{"compound": "Mg on Ga's site with added H near the interface of Al2O3 on Al0.25Ga0.75N(0001)", "system": "Ga-face Al0.25Ga0.75N(0001)/Al2O3, interface no. 1, 3.5 Å on the Al0.25Ga0.75N side", "method": "DFT-HSE06", "remark": "one site in one model; its depth differs with its charge; not checked against measurements", "binding energy (positive if bound) relative to interstitial H 5.0 Å into the Al0.25Ga0.75N (Fermi level at the VBM of Al0.25Ga0.75N) [eV]": 0.61, "binding energy (positive if bound) relative to interstitial H 5.0 Å into the Al0.25Ga0.75N (Fermi level at mid-gap of Al0.25Ga0.75N) [eV]": 1.41, "binding energy (positive if bound) relative to interstitial H 5.0 Å into the Al0.25Ga0.75N (Fermi level at the CBM of Al0.25Ga0.75N) [eV]": -0.22}